We ran r2SCAN meta-GGA on ordered Hf<sub>0.5</sub>Ti<sub>0.5</sub>Nb(310) (space group F-43m) and found that its work function is 3.56 eV.
We ran r2SCAN meta-GGA on AlAsO4 (space group Cmmm) (temperature: 300) and found that its max. principal κ<sub>L</sub> (300 K, BTE, r2SCAN) is 68.95 W/(m K), its average lattice thermal conductivity κ<sub>L</sub> at 300 K without isotope scattering (Boltzmann transport equation, r2SCAN) is 48.98 W/(m K), its four-phonon scattering rate of heat-carrying phonons normalized to their total rate at 300 K (Boltzmann equation, r2SCAN functional) is 3.4 %, its phonon MFP at 50% of cumulative κ<sub>L</sub> at 300 K from the Boltzmann transport equation with r2SCAN is 67.5 nm, its r2SCAN-BTE κ<sub>l</sub> ∥ a at 300 K is 25.65 W/(m K) and its r2SCAN lattice thermal conductivity κ<sub>L</sub> in the b direction at 300 K from the phonon Boltzmann equation is 52.06 W/(m K).